First-principles data

Mg3Pb2HgS6 (P3m1) by HSE06 -> formation energy per atom -0.92 eV per atom